Simulation summary

triclinic InGa3AlBP6 [P1, triclinic] | DFT-LDA (remark: doubtful: it includes the strain energy of another functional's geometry) | alloy formation enthalpy from the C2 parent compounds InGa3Al2P6 and InGa3B2P6 12.50 meV atom⁻¹